Calculated properties

HSE06 ΔSCF on r2SCAN+rVV10 geometries run on hydroxyl-covered wurtzite-type ZnO(0001) bearing 5.6 bridge-bonded OH groups per square nanometer, C atom (bonded to O and 2 C, and to O of the surface) of intact adsorbed hexafluoroacetylacetone (enol), coverage 0.92 per nm² (remark: not checked against measurements; the slab has an unscreened polarization field; a bond of the surface opens) finished: core-level C 1s binding-energy shift (relative to C bonded to O and 2 C in gaseous Hhfac, 1.31, 1.36 and 1.52 Å from its heavy neighbours) = -2.82 eV
PBEsol ΔSCF on r2SCAN+rVV10 geometries run on Si₃N₄(0001) (β phase, NH₂: 6.0 nm⁻², NH: 6.0 nm⁻²), C atom (in a molecule with no bond to the surface; bonded to 3 C and Ru; one of 3 alike) of intact adsorbed (2,4-dimethylpentadienyl)(ethylcyclopentadienyl)ruthenium, coverage 0.67 per nm² (remark: not checked against measurements) finished: core-level C 1s binding-energy shift (relative to C bonded to 3 C and Ru in gaseous Ru(EtCp)(dmpd), a mean over 3 such atoms) = -0.58 eV
PBEsol ΔSCF on r2SCAN+rVV10 geometries run on bare Ru(0001) slab, C atom (in C5H4; bonded to H and 2 C, and to Ru of the surface; C-C 1.47 to 1.48 Å, C-surface Ru 2.10 Å; one of 2 alike) of the adsorbed product of the step C5H5* → C5H4* + H* (earlier: Cp is adsorbed alone), coverage 0.99 per nm² (remark: not checked against measurements; the product may have lower forms) finished: core-level C 1s binding-energy shift (relative to C bonded to H and 2 C in gaseous CpH, C-C 1.35 to 1.46 Å, after adding the adsorbate-free surface's work function) = -1.45 eV
r2SCAN ΔSCF on r2SCAN+rVV10 geometries run on hydroxylated monoclinic HfO2(-111), with 2.3 terminal OH and 2.3 bridging OH per nm², C atom (in C10H14IrO4; bonded to 3 H and C; one of 4 alike) of the adsorbed product of the step O-H* + Ir(acac)3 → O-Ir(acac)2* + Hacac, coverage 0.76 per nm² (remark: not checked against measurements; the product may have lower forms) finished: core-level C 1s binding-energy shift (relative to C bonded to 3 H and C in gaseous Ir(acac)3) = -0.19 eV, initial-state part of the C 1s shift (relative to C bonded to 3 H and C in gaseous Ir(acac)3) = 0.73 eV, final-state (screening) part of the C 1s shift (relative to C bonded to 3 H and C in gaseous Ir(acac)3) = -0.92 eV
r2SCAN ΔSCF run on cubic diamond (C), Ni at a substitutional site, charge +2, atom: C with 3 C at 1.50 Å and 1 Ni at 1.77 Å, 1.8 Å from the defect (remark: such values missed their lab check; one k-point can split like atoms by about 0.3 eV; less sure, as charge may have moved towards the hole) finished: core-level C 1s binding-energy shift (relative to the perfect crystal) = 1.21 eV, final-state (screening) part of the C 1s shift (relative to the perfect crystal) = -0.67 eV
r2SCAN ΔSCF on r2SCAN+rVV10 geometries run on α-cristobalite SiO2(101) with 4.9 single silanols per nm², C atom (in C3H9O4Si; bonded to 3 H and O; one of 2 alike) of the adsorbed product of the step O-SiMe2(OMe)* + O3 → O-SiMe(OMe)(OOOMe)* (earlier: SiMe2(OMe)2 binds at O-H and loses OMe as MeOH), coverage 0.61 per nm² (remark: not checked against measurements; the product may have lower forms) finished: core-level C 1s binding-energy shift (relative to C bonded to 3 H and O in gaseous SiMe2(OMe)2) = 0.04 eV, initial-state part of the C 1s shift (relative to C bonded to 3 H and O in gaseous SiMe2(OMe)2) = 0.80 eV, final-state (screening) part of the C 1s shift (relative to C bonded to 3 H and O in gaseous SiMe2(OMe)2) = -0.76 eV
r2SCAN ΔSCF on r2SCAN+rVV10 geometries run on bare Ir(111) slab, C atom (bonded to 3 H and Al; C-Al 1.98 Å) of intact adsorbed AlHMe2, coverage 0.98 per nm² (remark: not checked against measurements; at best metastable, as a reacted form is lower) finished: core-level C 1s binding-energy shift (relative to C bonded to 3 H and Al in gaseous AlHMe2, after adding the adsorbate-free surface's work function) = -1.09 eV, initial-state part of the C 1s shift (relative to C bonded to 3 H and Al in gaseous AlHMe2, after adding the adsorbate-free surface's work function) = 1.93 eV, final-state (screening) part of the C 1s shift (relative to C bonded to 3 H and Al in gaseous AlHMe2, after adding the adsorbate-free surface's work function) = -3.02 eV
HSE06 ΔSCF on r2SCAN geometries run on 4H-SiC, substitutional Cl on the C site adjacent to substitutional Be on the Si site, 4H polytype, charge +1, on the C site with 4 Si at 1.89 Å and the Si site with 4 C at 1.89 to 1.90 Å, atom: C with 1 Be at 1.80 Å and 3 Si at 1.85 Å, 1.8 Å from the defect (remark: such values missed their lab check) finished: core-level C 1s binding-energy shift (relative to the same site in the perfect crystal) = -0.50 eV, core-level C 1s binding-energy shift (relative to the mean over C's sites in the perfect crystal) = -0.47 eV
HSE06 ΔSCF on r2SCAN+rVV10 geometries run on hydroxylated monoclinic ZrO2(-111), with 4.5 bridging OH per nm², C atom (bonded to 3 H and Ga; C-Ga 1.98 Å) of intact adsorbed GaMe3, coverage 0.75 per nm² (remark: not checked against measurements; a bond of the surface opens) finished: core-level C 1s binding-energy shift (relative to C bonded to 3 H and Ga in gaseous GaMe3) = -1.72 eV
r2SCAN ΔSCF on r2SCAN+rVV10 geometries run on clean Si-Co-Si trilayer-terminated CoSi₂(111), C atom (bonded to H and 2 C, and to Co of the surface; one of 2 alike) of intact adsorbed CpH, coverage 0.91 per nm² (remark: not checked against measurements) finished: core-level C 1s binding-energy shift (relative to C bonded to H and 2 C in gaseous CpH, C-C 1.35 to 1.46 Å, after adding the adsorbate-free surface's work function) = -1.04 eV, initial-state part of the C 1s shift (relative to C bonded to H and 2 C in gaseous CpH, C-C 1.35 to 1.46 Å, after adding the adsorbate-free surface's work function) = 2.16 eV, final-state (screening) part of the C 1s shift (relative to C bonded to H and 2 C in gaseous CpH, C-C 1.35 to 1.46 Å, after adding the adsorbate-free surface's work function) = -3.20 eV
HSE06 ΔSCF on r2SCAN+rVV10 geometries run on bare anatase TiO2(101), C atom (bonded to O and Co; one of 2 alike) of intact adsorbed CoCp(CO)2, coverage 0.86 per nm² (remark: not checked against measurements; less sure, as electrons probably drifted into a level that the hole pulls down) finished: core-level C 1s binding-energy shift (relative to C bonded to O and Co in gaseous CoCp(CO)2) = -0.09 eV
r2SCAN ΔSCF on r2SCAN+rVV10 geometries run on bare C54-TiSi2(001), C atom (bonded to H, 2 C and Hf, and to Ti of the surface) of intact adsorbed HfCp(NMe2)3, coverage 0.64 per nm² (remark: not checked against measurements; the thin slab distorts; the surface is metastable, as it has a lower form; partly dissociated, with a bond stretched by over 18%; at best metastable, as a reacted form is lower) finished: core-level C 1s binding-energy shift (relative to C bonded to H, 2 C and Hf in gaseous HfCp(NMe2)3, after adding the adsorbate-free surface's work function) = -1.81 eV, initial-state part of the C 1s shift (relative to C bonded to H, 2 C and Hf in gaseous HfCp(NMe2)3, after adding the adsorbate-free surface's work function) = 0.85 eV, final-state (screening) part of the C 1s shift (relative to C bonded to H, 2 C and Hf in gaseous HfCp(NMe2)3, after adding the adsorbate-free surface's work function) = -2.66 eV
PBEsol ΔSCF on r2SCAN+rVV10 geometries run on AlN(101̄0) surface with every topmost Al capped by one NH₂ and every topmost N by one H, C atom (bonded to 3 H and Al; C-Al 2.00 Å; one of 2 alike) of intact adsorbed AlMe3, coverage 1.08 per nm² (remark: not checked against measurements) finished: core-level C 1s binding-energy shift (relative to C bonded to 3 H and Al in gaseous AlMe3) = -2.28 eV
r2SCAN ΔSCF on r2SCAN+rVV10 geometries run on Si(100)-(2×1) with every dimer capped by one OH and one H, the OH groups aligned on one side of the row, C atom (in C4H8O; bonded to 2 H and 2 C; one of 2 alike) of reacted butanal (inserted into a surface Si-Si bond), coverage 0.85 per nm² (remark: not checked against measurements; the surface is metastable, as it has a lower form; other products may be lower) finished: core-level C 1s binding-energy shift (relative to C bonded to 2 H and 2 C in gaseous butanal, a mean over 2 such atoms) = -1.54 eV, initial-state part of the C 1s shift (relative to C bonded to 2 H and 2 C in gaseous butanal, a mean over 2 such atoms) = -0.23 eV, final-state (screening) part of the C 1s shift (relative to C bonded to 2 H and 2 C in gaseous butanal, a mean over 2 such atoms) = -1.31 eV
r2SCAN ΔSCF on r2SCAN+rVV10 geometries run on beta-Ga₂O₃ (010) (clean surface), C atom (in C2H5; bonded to 2 H and C, and to Ga of the surface) of reacted AlEt3 (split into C4H10Al (on Ga and O) and C2H5 (on Ga)), coverage 0.73 per nm² (remark: not checked against measurements; the surface is metastable, as it has a lower form; other products may be lower) finished: core-level C 1s binding-energy shift (relative to C bonded to 2 H, C and Al in gaseous AlEt3) = 0.03 eV, initial-state part of the C 1s shift (relative to C bonded to 2 H, C and Al in gaseous AlEt3) = 1.35 eV, final-state (screening) part of the C 1s shift (relative to C bonded to 2 H, C and Al in gaseous AlEt3) = -1.32 eV
PBEsol ΔSCF on r2SCAN+rVV10 geometries run on bare GaAs (110) substrate, C atom (bonded to H and 2 C, and to Ga of the surface) of intact adsorbed MgCp2, coverage 0.74 per nm² (remark: not checked against measurements; partly dissociated, with a bond stretched by over 18%) finished: core-level C 1s binding-energy shift (relative to C bonded to H, 2 C and Mg in gaseous MgCp2) = -1.02 eV
PBEsol ΔSCF on r2SCAN+rVV10 geometries run on hydroxylated hexagonal La₂O₃(0001) surface at a coverage of 10.0 OH nm⁻², C atom (in C4H13N2OZr; bonded to 3 H and N; one of 4 alike) of the adsorbed product of the step O-Zr(NMe2)3* + H2O → O-Zr(NMe2)2(OH)* + HNMe2 (earlier: Zr(NMe2)4 binds at O-H and loses NMe2 as HNMe2), coverage 0.83 per nm² (remark: not checked against measurements; one of several forms of this termination; the surface is metastable, as it has a lower form; the product may have lower forms; a little less sure, as it converged slowly) finished: core-level C 1s binding-energy shift (relative to C bonded to 3 H and N in gaseous Zr(NMe2)4, a mean over 8 such atoms) = -1.74 eV
PBEsol ΔSCF on HSE06 geometries run on SiO2 on the polar faces of 4H-SiC, C atom (bonded to 1 N at 1.58 Å and 3 Si at 1.90 to 2.04 Å; bonded to the added N; 1.3 Å into the 4H-SiC from the interface at the Si face (0001) of 4H-SiC) at a Si dangling bond (backed by three C) with N in place of the Si (charge 0; 1.1 Å into the 4H-SiC from the interface at the Si face (0001) of 4H-SiC) in a stack (remark: atoms' shifts narrowly missed their lab check; one small model of the interface) finished: core-level C 1s binding-energy shift (relative to the same atom without the defect) = 1.35 eV, initial-state part of the C 1s shift (relative to the same atom without the defect) = 1.52 eV, final-state (screening) part of the C 1s shift (relative to the same atom without the defect) = -0.17 eV
r2SCAN ΔSCF on r2SCAN+rVV10 geometries run on bare Cu(111) slab, C atom (in C3H9Si; bonded to 3 H and Si; one of 3 alike) of the adsorbed product of the step SiHMe3 → SiMe3* + H*, coverage 1.14 per nm² (remark: not checked against measurements; the product may have lower forms) finished: core-level C 1s binding-energy shift (relative to C bonded to 3 H and Si in gaseous SiHMe3, after adding the adsorbate-free surface's work function) = -1.51 eV, initial-state part of the C 1s shift (relative to C bonded to 3 H and Si in gaseous SiHMe3, after adding the adsorbate-free surface's work function) = 0.80 eV, final-state (screening) part of the C 1s shift (relative to C bonded to 3 H and Si in gaseous SiHMe3, after adding the adsorbate-free surface's work function) = -2.31 eV
HSE06 ΔSCF on r2SCAN+rVV10 geometries run on amorphous Si₂N₂O terminated with 1.7 NH₂, 3.4 OH and 3.4 NH per nm², C atom (bonded to 3 H and C) of intact adsorbed butanal, coverage 0.85 per nm² (remark: not checked against measurements; one small patch, and a learned potential made the glass; the surface is metastable, as it has a lower form) finished: core-level C 1s binding-energy shift (relative to C bonded to 3 H and C in gaseous butanal) = -0.85 eV
PBEsol ΔSCF on r2SCAN+rVV10 geometries run on bare Mo(110) slab, C atom (bonded to 3 H and C; one of 3 alike) of intact adsorbed tBuCOOH, coverage 0.89 per nm² (remark: not checked against measurements) finished: core-level C 1s binding-energy shift (relative to C bonded to 3 H and C in gaseous tBuCOOH, a mean over 3 such atoms, after adding the adsorbate-free surface's work function) = -1.40 eV
PBEsol ΔSCF on r2SCAN+rVV10 geometries run on TiN(111) slab capped by a complete O plane in place of the next N plane, with one O–H bond per three capping O atoms, C atom (in C6H18HfN3; bonded to 3 H and N; one of 6 alike) of the adsorbed product of the step O-H* + Hf(NMe2)4 → O-Hf(NMe2)3* + HNMe2, coverage 1.08 per nm² (remark: not checked against measurements; an idealized termination; the product may have lower forms; the hole is probably overscreened in this small cell) finished: core-level C 1s binding-energy shift (relative to C bonded to 3 H and N in gaseous Hf(NMe2)4, a mean over 8 such atoms, after adding the adsorbate-free surface's work function) = -1.14 eV
r2SCAN ΔSCF on r2SCAN+rVV10 geometries run on clean Ge(100)-p(2×2) with buckled dimers, C atom (bonded to 3 H and Si; one of 3 alike) of intact adsorbed SiMe3(OMe), coverage 0.78 per nm² (remark: not checked against measurements) finished: core-level C 1s binding-energy shift (relative to C bonded to 3 H and Si in gaseous SiMe3(OMe)) = -0.50 eV, initial-state part of the C 1s shift (relative to C bonded to 3 H and Si in gaseous SiMe3(OMe)) = 1.08 eV, final-state (screening) part of the C 1s shift (relative to C bonded to 3 H and Si in gaseous SiMe3(OMe)) = -1.58 eV
HSE06 ΔSCF on r2SCAN+rVV10 geometries run on hydroxylated α-Al₂O₃(0001) termination with 15.3 μ-OH/nm², C atom (in C10H24N3W; bonded to 3 H and N; one of 2 alike) of the adsorbed product of the step O-H* + W(NtBu)2(NMe2)2 → O-W(NtBu)2(NMe2)* + HNMe2, coverage 0.73 per nm² (remark: not checked against measurements; the product may have lower forms) finished: core-level C 1s binding-energy shift (relative to C bonded to 3 H and N in gaseous W(NtBu)2(NMe2)2) = -1.42 eV
r2SCAN ΔSCF on r2SCAN+rVV10 geometries run on bare Rh(111) slab, C atom (bonded to 3 H and C; one of 2 alike) of intact adsorbed HNEt2, coverage 1.01 per nm² (remark: not checked against measurements) finished: core-level C 1s binding-energy shift (relative to C bonded to 3 H and C in gaseous HNEt2, after adding the adsorbate-free surface's work function) = -0.73 eV, initial-state part of the C 1s shift (relative to C bonded to 3 H and C in gaseous HNEt2, after adding the adsorbate-free surface's work function) = 1.57 eV, final-state (screening) part of the C 1s shift (relative to C bonded to 3 H and C in gaseous HNEt2, after adding the adsorbate-free surface's work function) = -2.30 eV
HSE06 ΔSCF on r2SCAN+rVV10 geometries run on bare Cu₂O (111) substrate, C atom (in C2H5; bonded to 2 H and C, and to O of the surface) of reacted AlEt3 (split into C4H10Al (on Cu and O) and C2H5O (with O from the slab, with no bond to the surface)), coverage 0.81 per nm² (remark: not checked against measurements; another termination may be more stable; the surface is metastable, as it has a lower form; other products may be lower; less sure, as electrons probably drifted into a level that the hole pulls down) finished: core-level C 1s binding-energy shift (relative to C bonded to 2 H, C and Al in gaseous AlEt3) = 2.43 eV
HSE06 ΔSCF on r2SCAN+rVV10 geometries run on hydroxylated bixbyite In2O3(111), with 3.4 bridging OH per nm², C atom (in C2H6InO; bonded to 3 H and O) of the adsorbed product of the step O-InMe2* + H2O2 → O-InMe(OMe)* + H2O (earlier: InMe3 binds at O-H and loses Me as CH4), coverage 0.56 per nm² (remark: not checked against measurements; the product may have lower forms) finished: core-level C 1s binding-energy shift (relative to C bonded to 3 H and In in gaseous InMe3) = 1.12 eV
RPBE ΔSCF on r2SCAN+rVV10 geometries run on bare Al(111) slab, C atom (bonded to 3 H and Si; one of 2 alike) of intact adsorbed SiMe2(NMe2)2, coverage 0.91 per nm² (remark: not checked against measurements; the hole is probably overscreened in this small cell) finished: core-level C 1s binding-energy shift (relative to C bonded to 3 H and Si in gaseous SiMe2(NMe2)2, after adding the adsorbate-free surface's work function) = -0.54 eV
r2SCAN ΔSCF on r2SCAN+rVV10 geometries run on bare NiAl (110) substrate, C atom (bonded to 3 H and N; C-N 1.47 Å; one of 6 alike) of intact adsorbed Ti(NMe2)4, coverage 1.08 per nm² (remark: not checked against measurements) finished: core-level C 1s binding-energy shift (relative to C bonded to 3 H and N in gaseous Ti(NMe2)4, a mean over 8 such atoms, after adding the adsorbate-free surface's work function) = -0.60 eV, initial-state part of the C 1s shift (relative to C bonded to 3 H and N in gaseous Ti(NMe2)4, a mean over 8 such atoms, after adding the adsorbate-free surface's work function) = 1.38 eV, final-state (screening) part of the C 1s shift (relative to C bonded to 3 H and N in gaseous Ti(NMe2)4, a mean over 8 such atoms, after adding the adsorbate-free surface's work function) = -1.98 eV
r2SCAN ΔSCF on r2SCAN+rVV10 geometries run on bare Ta(110) slab, C atom (bonded to H, N and C, and to Ta of the surface; C-N 1.45 Å, C-C 1.50 Å, C-surface Ta 2.35 Å) of intact adsorbed pyridine, coverage 0.81 per nm² (remark: not checked against measurements) finished: core-level C 1s binding-energy shift (relative to C bonded to H, N and C in gaseous pyridine, after adding the adsorbate-free surface's work function) = -1.82 eV, initial-state part of the C 1s shift (relative to C bonded to H, N and C in gaseous pyridine, after adding the adsorbate-free surface's work function) = 1.22 eV, final-state (screening) part of the C 1s shift (relative to C bonded to H, N and C in gaseous pyridine, after adding the adsorbate-free surface's work function) = -3.04 eV
r2SCAN ΔSCF on r2SCAN+rVV10 geometries run on bare Pd(111) slab, C atom (in C2H5; bonded to 2 H and C, and to Pd of the surface; one of 2 alike) of reacted GaEt3 (split into C2H5Ga (on Pd) and 2 × C2H5 (on Pd)), coverage 0.95 per nm² (remark: not checked against measurements; other products may be lower) finished: core-level C 1s binding-energy shift (relative to C bonded to 2 H, C and Ga in gaseous GaEt3, after adding the adsorbate-free surface's work function) = -1.03 eV, initial-state part of the C 1s shift (relative to C bonded to 2 H, C and Ga in gaseous GaEt3, after adding the adsorbate-free surface's work function) = 1.96 eV, final-state (screening) part of the C 1s shift (relative to C bonded to 2 H, C and Ga in gaseous GaEt3, after adding the adsorbate-free surface's work function) = -2.99 eV
CCSD(T) with a fixed core hole on r2SCAN+rVV10 geometries run on gaseous propionic acid (EtCOOH), C atom (bonded to 2 H and 2 C), isolated molecule finished: core-level C 1s binding-energy shift (relative to C bonded to 4 H in gaseous CH4) = 0.55 eV